Simulation summary

amorphous mixed oxide of indium, gallium and zinc in the atomic proportions 3:1:2, O atom (bonded to 3 In and 1 Zn; 3.09 Å from the defect) at interstitial H (charge -1; as H on metal; nearest metals Zn at 1.6 Å, Zn at 1.7 Å, Ga at 3.1 Å, In at 3.3 Å and In at 3.3 Å) | LAK on r2SCAN geometries (remark: such values missed their lab check; a learned potential made the glass; usually not the lowest form at this charge) | NQCC C_Q for ¹⁷O: -1.28 MHz
bare Mo(110), C atom (in C4F4; bonded to F and 2 C, and to Mo of the surface) of reacted hexafluorobutadiene (split into C4F4 (on Mo) and 2 × F (on Mo)), coverage 0.89 per nm² | r2SCAN ΔSCF on r2SCAN+rVV10 geometries (remark: not checked against measurements; other products may be lower) | core-level C 1s binding-energy shift (relative to C bonded to 2 C and F in gaseous C4F6, after adding the adsorbate-free surface's work function): -3.30 eV | initial-state part of the C 1s shift (relative to C bonded to 2 C and F in gaseous C4F6, after adding the adsorbate-free surface's work function): 0.22 eV | final-state (screening) part of the C 1s shift (relative to C bonded to 2 C and F in gaseous C4F6, after adding the adsorbate-free surface's work function): -3.52 eV
gas-phase reaction GaMe2Cl + HF → GaMeFCl + CH4 | transition-state theory on CCSD(T)//PBE0-D3(BJ) (remark: not checked against measurements; the barrier from the reactants' complex may be much higher) | log10 k_eff (s⁻¹) per molecule at 100 Pa co-reactant pressure and 200 °C: -2.1 | log10 k_eff (s⁻¹) per molecule at 100 Pa co-reactant pressure and 300 °C: -1.2 | log10 k_eff (s⁻¹) per molecule at 100 Pa co-reactant pressure and 400 °C: -0.6
dimerized Ge(100)-(2×1) slab with one Ge–OH and one Ge–H bond per dimer (all Ge–OH on the same side of the row), band of the C-H stretch of CH2 bonded to C and N (mixed with the symmetric C-H stretch of CH3 bonded to N; the lower in wavenumber of 2 such; one mode per cell) at the reacting site after the step O-H* + Hf(NEtMe)4 → O-Hf(NEtMe)3* + HNEtMe, 1.3 nm² supercell | rev-vdW-DF2 (remark: not checked against measurements; the product may have lower forms) | IR band intensity per simulation cell (electric field along the surface normal): 1.0 km/mol
monoclinic hafnium oxide, Ni_Hf, charge -1, spin 1/2, about C1 symmetry, nucleus: Ni with 6 O at 1.86 to 2.22 Å, part of the defect and with the most spin | DFT-HSE06 (remark: transition-metal guests' couplings missed their lab check; the ground state is unsure; much of the isotropic part may be the PAW potential's error; the orbital term is left out, and may be large) | nickel-61 hyperfine coupling tensor eigenvalue closest to zero: -84.2 MHz | principal component of A(⁶¹Ni) with the second-largest absolute value: 87.2 MHz | ⁶¹Ni principal hyperfine coupling constant (largest in magnitude): 136 MHz | core-polarization component of the isotropic ⁶¹Ni HFCC: 103 MHz
silicon (100) surface (2×1) whose dimers each carry one hydrogen atom and one OH group, with all the groups on the same side of the row, surface Si atom (bonded to H and 2 Si, and to Cl of the adsorbate; 1.5 Å below the adsorbate-free surface's top heavy atom) beside reacted Cl2 (split into 2 × Cl (on Si)), coverage 0.85 × 10¹⁴ cm⁻² | PBEsol ΔSCF on r2SCAN+rVV10 geometries (remark: other products may be lower) | Si 2p3/2 core-level binding energy (CLBE, from the surface's pre-adsorption vacuum level, aligned to one measured peak): 104.72 eV | Si 2p3/2 relative binding energy (substrate line set to zero): 1.01 eV
indium zinc oxide (amorphous, 1 In per 2 Zn), Zn atom (neighbours O at 1.92, 1.97, 1.97 and 2.22 Å; nearest metal Zn at 2.59 Å; 3.13 Å from the defect) at interstitial H (charge +1; as a hydroxyl; nearest metals Zn at 2.5 Å, Zn at 2.5 Å, In at 2.7 Å, In at 2.9 Å and Zn at 3.1 Å) | r2SCAN ΔSCF (remark: not checked against measurements; a learned potential made the glass; includes a lasting rearrangement of the glass; without the cell's charged background, about 0.2 eV higher per unit of positive charge) | Zn 2p binding energy relative to the average for zinc in the defect-free film: 0.55 eV
tetragonal polymorph of Hf0.5Zr0.5O2 (P42/nmc) with 12.5% of its cation sites taken by Sc and 12.5% by Ta, zero external stress, random alloy modelled by one Hf12Zr12Sc4Ta4O64 SQS | DFT-r2SCAN (remark: not checked against measurements; the tetragonal cell has distorted in this method) | pseudocubic short-axis length: 5.062 Å | middle pseudocubic lattice parameter: 5.078 Å | longest pseudocubic lattice parameter: 5.257 Å
α-cristobalite SiO2(101) slab with single (Q3) silanols at a coverage of 4.9 nm⁻², C atom (in C10H24MoN3; bonded to 3 H and N; one of 2 alike) of the adsorbed product of the step O-H* + Mo(NtBu)2(NMe2)2 → O-Mo(NtBu)2(NMe2)* + HNMe2, coverage 0.61 × 10¹⁴ cm⁻² | r2SCAN ΔSCF on r2SCAN+rVV10 geometries (remark: its lab check passed, but had no case like this; the product may have lower forms) | C 1s core-level binding energy (CLBE, from the surface's pre-adsorption vacuum level, aligned to one measured peak): 291.23 eV
Ru(CH3CH(CH2)CH3)Cl(CO)3 adsorbed on Al-terminated RuAl(100) | rev-vdW-DF2 | shortest Ru-Al distance (adsorbate Ru, surface Al): 2.81 Å | shortest O-Al distance (adsorbate O, surface Al): 2.08 Å | shortest Cl-Al distance (adsorbate Cl, surface Al): 2.33 Å | length of the longest Ru-C bond within the adsorbed species: 2.21 Å | longest C-C bond length in the adsorbate: 1.54 Å | length of the longest C-O bond within the adsorbed species: 1.21 Å
cubic silver (No. 225), freestanding nanowire (growth direction [111], diameter 0.47 nm), 7 atoms/cell | RPBE on rescaled r2SCAN geometries (remark: run without spin, though it may be magnetic) | density of states at the Fermi level: 1.17 states/(eV atom)
short-circuited SrRuO3/BaTiO3/SrRuO3 (001) capacitor with a tetragonal P4mm film and RuO2-terminated electrodes, 25 cation planes thick, ending in BaO, cubic perovskite SrRuO3 strained to fit the film, abrupt single-domain model, at the interface that the polarization points away from | r2SCAN+rVV10 (remark: not checked against measurements) | interlayer spacing between the last cation layer of the film and the first electrode layer: 2.08 Å | buckling Δz of the first electrode plane: 0.09 Å | Bader charge summed over the near half of the electrode, per interface area: -1.01 e/nm² | Bader atomic charge averaged over the film's outermost O atoms: -1.17 e | maximum O–cation rumpling at the film's termination (positive for O outward): 0.05 Å
*CCHC → *CCC + *H on Al3Ta(110) (Al-terminated) | optB88-vdW//rev-vdW-DF2 (remark: not checked against measurements) | surface reaction energy ΔE, each adsorbate in its own cell: 0.04 eV
O atom elimination from VOCl2 upon gas-phase electron capture to leave the VCl2⁻ anion | ωB97M-V//ωB97X-D3(BJ) (remark: not checked against measurements; unsure, as CCSD(T) disagrees) | thermochemical threshold at 0 K: 3.91 eV
a free-standing (101) film of 4 cation layers cut from anatase (I41/amd) TiO2, 2×1 cell, with 5 H2O taken up on each face per 39 Å² cell | one-shot HSE06 on r2SCAN+rVV10 orbitals and geometries (remark: the same calculation in r2SCAN+rVV10 missed its lab check) | specific surface energy (mean of both faces, relative to the crystal and free H2O at 0 K): -0.72 J m-2 | total-energy change on adsorption per H2O added to the pristine slab (negative if stabilizing): -0.624 eV
bare (100) face of TiN, reaction [CHO2]* + MoO2Cl2 → Cl* + [CHO2]MoO2Cl* at a full inhibitor layer of HCOOH (bound by HCOOH → CHO2* + ½ H2; 5.6 per nm²), 1.78 nm² surface unit cell | rev-vdW-DF2//r2SCAN+rVV10 (remark: not checked against measurements; from a constrained structure, not a true saddle; the constraint may raise the top) | transition-state level, with the zero of energy at the separated reactants: 0.47 eV | ETS − EIS, with the adsorbed state as initial state (IS): 0.94 eV
a free-standing (100) film of 2 cation layers cut from polar orthorhombic (Pca21) ZrO2, polar axis c, with 2 × (O replaced by 2 F) on each face per 26 Å² cell | HSE06 on r2SCAN+rVV10 geometries (remark: this method missed its lab check; the k-mesh can miss a band edge) | ionization energy (IE) from the bulk VBM to the mean vacuum level of the two faces: 10.50 eV
bare α-MoO3(010), ligand transfer O* + COCl2 → O-COCl* + Cl*, which hands Cl to a top Mo atom (originally bonded to 6 O), 1.29 nm² cell | r2SCAN+rVV10 (remark: the slab may be too thin) | change in zero-point energy from the adsorbed state to the transition state: -0.03 eV | change in zero-point energy from the separated reactants to the transition state: -0.01 eV | ZPVE correction to the adsorption energy before reaction: 0.02 eV | ZPE correction to the reaction energy (separated reactants → product): 0.05 eV
aqueous cleavage of the Si-As bond of SiH2(OH)-AsH2 (a cluster model of arsenic-doped silicon) by OH⁻, associative pathway, 3 additional explicit waters, etchant concentration 1 mol/L | ωB97M-V/C-PCM//B3LYP-D4 (remark: this method missed its lab check; the change with temperature is unreliable) | log10 of the reaction rate per bond in 1/s from the Eyring equation at 80 °C with 1 M etchant: 5.0
(100)-(2×1) Si0.5Ge0.5 with one F on each dimer atom, etch step (*Si)2GeF2 + HF(g) → (*Si)GeF3 + *SiH (HF breaking the Ge-Si back bond; once the site has reacted with 1 F2), initial bond lengths at one Ge site: Ge–F 1.72 and 1.77 Å, Ge–Si 2.39 and 2.40 Å, cell area 1.22 nm² | transition-state theory on ωB97M-V//r2SCAN+rVV10 (remark: r2SCAN+rVV10 missed its lab check on barriers; one random arrangement of the alloy) | log10 r (r in s⁻¹ per free site) from the gas phase at 1 Torr, 25 °C: -24.2 | log10 r (r in s⁻¹ per free site) from the gas phase at 1 Torr, 250 °C: -12.6 | log10 r (r in s⁻¹ per free site) from the gas phase at 1 Torr, 600 °C: -6.3 | log10 of the rate coefficient in s⁻¹ for crossing the activation barrier from the adsorbed state, 25 °C: -22.6 | log10 of the rate coefficient in s⁻¹ for crossing the activation barrier from the adsorbed state, 250 °C: -7.5 | log10 of the rate coefficient in s⁻¹ for crossing the activation barrier from the adsorbed state, 600 °C: 0.6
the gas-phase reaction Cu(iPr-amd) → CuH + CH3CH(CH3)NC(CH3)NC(CH3)CH3, iPr-amd: N,N'-diisopropylacetamidinate | CCSD(T)//PBE0-D3(BJ) (remark: not checked against measurements) | ΔrH(298 K): 149.2 kJ mol⁻¹
fluorinated rutile GeO2(110), with 5.6 terminal F and 5.6 bridging F per nm², etch step *GeF2 + HCl(g) → *GeF2-Cl + H (on 1 O) (HCl splitting its H-Cl bond), at a site with one Ge that starts bonded to O at 1.84, O at 1.84, O at 1.86, O at 1.86, F at 1.92 and F at 1.92 Å, 1.07 nm² cell | HSE06-D3(BJ)//r2SCAN+rVV10 (remark: sensitive to the slab's thickness) | calculated electronic band gap of the thin slab prior to the step, with surface states included: 4.05 eV | slab valence band maximum (VBM) including surface states, relative to vacuum, before reaction: -10.79 eV | vacuum-referenced lowest unoccupied eigenvalue of the slab prior to the step: -6.74 eV | calculated electronic gap of the thin slab model at the TS geometry, counting surface states: 2.60 eV
AlI* + H* → Al* + HI* on Al/Ni-terminated NiAl(110) | harmonic transition-state theory on RPBE//rev-vdW-DF2 (remark: only an estimate, as no saddle converged) | log10 of the forward reaction rate per site in s⁻¹ at unit coverages and 200 °C: -9.8 | log10 of the forward reaction rate per site in s⁻¹ at unit coverages and 300 °C: -5.6 | log10 of the forward reaction rate per site in s⁻¹ at unit coverages and 400 °C: -2.7 | log₁₀(k_−1/s⁻¹), reverse step, per site with θ = 1 for each reacting adsorbate, T = 300 °C: 11.7
Re(0001) whose terrace holds 3.8 F atoms per nm², etch step *ReF3 + *F → ReF4(g) (the Re is an adatom, and takes F from the terrace), surface unit cell of 1.05 nm² | r2SCAN+rVV10 (remark: the open-shell product is less sure) | zero-point correction to the reaction energy to the separated products: -0.01 eV
amorphous InGaZnO4 with a low mass density of 5.24 g cm⁻³, O atom (bonded to 2 Ga and 1 Zn; 3.34 Å from the defect) at interstitial H (charge +1; as a hydroxyl; nearest metals In at 2.4 Å, In at 2.6 Å, Ga at 2.9 Å, Ga at 3.0 Å and Zn at 3.2 Å) | LAK on r2SCAN geometries (remark: such values missed their lab check; a learned potential made the glass) | NQCC C_Q for ¹⁷O: -4.57 MHz
the reaction Al(N(CH3)2)3* → Al(N(CH3)2)2* + N(CH3)2* on Al/Rh-terminated RhAl(110) | harmonic transition-state theory on rev-vdW-DF2 (remark: this method missed its lab check on barriers) | log10 k_fwd (s⁻¹) at 200 °C: 7.0 | log10 k_fwd (s⁻¹) at 300 °C: 8.1 | log10 k_fwd (s⁻¹) at 400 °C: 8.9 | log₁₀(k_−1/s⁻¹), reverse step, per site with θ = 1 for each reacting adsorbate, T = 300 °C: 8.1 | log₁₀ of the surface reaction probability per collision from the gas phase at 300 °C: 0.0
orthorhombic Hf0.5Zr0.5O2 between TiN(111) electrodes with 5.6 more O per nm², O atom (bonded to 2 Hf at 2.11 to 2.27 Å and 2 Zr at 2.19 to 2.23 Å; 2.6 Å from the defect's centre; 4.1 Å into the orthorhombic Hf0.5Zr0.5O2 from the electrode's outer plane that the polarization points away from) at interstitial H (2.2 Å into the orthorhombic Hf0.5Zr0.5O2 from the electrode's outer plane that the polarization points away from) in a stack | PBEsol ΔSCF on r2SCAN geometries (remark: atoms' shifts narrowly missed their lab check; one small model of the interface; the oxide has a head-to-head domain wall) | defect-induced shift in the O 1s binding energy of the same atom: -0.15 eV | O 1s chemical shift due to initial-state effects, relative to the same atom in the defect-free system: -0.15 eV | final-state component of the O 1s CLS vs. the same atom in the defect-free cell: 0.00 eV
the gas-phase dissociative ionization e⁻ + SiMe3(OiPr) → SiMe3⁺ + OiPr + 2 e⁻ | PBE0-D3(BJ)//ωB97X-D3(BJ) (remark: not checked against measurements) | thermochemical threshold at 0 K: 11.06 eV
gaseous SiEtF, name: ethylfluorosilicon | binary-encounter-Bethe (BEB) theory on Hartree-Fock orbitals with an ωB97M-V threshold (remark: not checked against measurements) | electron-impact total ionization cross section (TICS) at 70 eV: 9.47 Å² | electron-impact total ionization cross section (TICS) at 100 eV: 9.23 Å² | electron-impact total ionization cross section (TICS) at 200 eV: 7.37 Å² | electron-impact total ionization cross section (TICS) at 500 eV: 4.36 Å² | electron-impact total ionization cross section (TICS) at 1000 eV: 2.66 Å²
H-elimination step SiHOCH(CH2N(CH3)2)(CH3)(ad) → SiOCH(CH2N(CH3)2)(CH3)(ad) + H(ad) on the Ni termination of δ-Ni2Si(100) (axis convention b < a < c) | harmonic transition-state theory on optB88-vdW//rev-vdW-DF2 (remark: the same calculation in rev-vdW-DF2 missed its lab check on barriers; no saddle, as the path falls straight to the products) | log10 k_fwd (s⁻¹) at 200 °C: 9.0 | log10 k_fwd (s⁻¹) at 300 °C: 9.7 | log10 k_fwd (s⁻¹) at 400 °C: 10.3 | log₁₀(k_−1/s⁻¹), reverse step, per site with θ = 1 for each reacting adsorbate, T = 300 °C: 10.2
indium zinc oxide (amorphous, 1 In per 3 Zn), O atom (bonded to 1 In and 3 Zn; 3.23 Å from the defect) at interstitial H (charge -1; as H on metal; nearest metals Zn at 1.7 Å, Zn at 1.7 Å, Zn at 2.9 Å, In at 2.9 Å and Zn at 3.1 Å) | LAK on r2SCAN geometries (remark: such values missed their lab check; a learned potential made the glass; usually not the lowest form at this charge) | NQCC C_Q for ¹⁷O: 4.29 MHz
bare Ru(0001), surface Ru atom (bonded to 9 Ru, and to O of the adsorbate; level with the adsorbate-free surface's top heavy atom) beside the adsorbed product of the step MoO2Cl* → MoO2* + Cl* (earlier: MoO2Cl2 dissociates at its bond to Cl), coverage 0.99 per nm² | r2SCAN+rVV10 (remark: the product may have lower forms) | length of the shortest ruthenium–ruthenium bond: 2.57 Å | longest Ru-Ru bond distance: 2.83 Å | ruthenium–oxygen bond distance to the adsorbate: 2.06 Å